Computed values

crystal & space group & system & functional & remark & work function Φ [eV] \\
\hline
Pt₇Rh₃(100) surface & C2/m & 6.9 Å film & DFT (r2SCAN) & - & 4.72 \\
CuAg₂Mg & - & thin film exposing the (100) face, about 10 Å thick ({110} on the underlying tetragonal axes), with Pd for the outermost Ag & hybrid DFT (HSE06) & doubtful: the k-mesh, or the interpolation on it, may be too coarse & 3.98 \\
TiSe₂(001) surface & Fd3̄m & 10.0 Å film & vdW-DF3-opt2 & - & 5.60 \\
Cr₂Sc₂CSi₂(100) surface & C2/m & 4.2 Å film & vdW-DF-cx & - & 3.46 \\